DFT results

## ClFeMoO4 [#129], 2D sheet, 1 layer thick
optB88-vdW results
remark: not the ground state
electron affinity (EA): 6.97 eV

## MgS3Te2Zn4(11-20) surface [#160], 6.0 Å thin film
HSE03 results
electron affinity (EA): 3.21 eV

## magnesium sulfate (MgSO4) [#141], (110) face, 11.6 Å thin film
DFT (LDA) results
electron affinity (EA): 3.03 eV

## As4Ga2In3P(010) surface [#8], 6.2 Å thin film
optPBE-vdW results
electron affinity (EA): 4.69 eV

## LiSnBr3 [R3c], (11-20) surface, 14.4 Å film
DFT-r2SCAN results
electron affinity (EA): 3.56 eV

## Sn2Ge3SeTe4 [R3m], (11-20) surface, 8.5 Å film
DFT-PBEsol results
electron affinity (EA): 4.10 eV

## KP2RbZn2(11-20) surface [#164], 8.1 Å thin film
DFT (LDA) results
electron affinity (EA): 2.21 eV

## BaF6V(11-20) surface [#166], 11.1 Å thin film
HISS results
electron affinity (EA): 5.20 eV

## MgAgCl3 [P-31m], (10-10) surface, 17.0 Å film
DFT (LDA) results
electron affinity (EA): 4.34 eV

## CsLiMgS2 [I-4m2], (100) surface, 4.2 Å film
DFT-PBEsol results
electron affinity (EA): 1.67 eV

## Mg2V3O8 [C2/m], (100) surface, 9.8 Å film
DFT-HSE06 results
remark: doubtful: the cell isn't fully relaxed
electron affinity (EA): 2.27 eV

## AsAuO4(100) surface [#82], 9.0 Å thin film
DFT-r2SCAN results
electron affinity (EA): 6.25 eV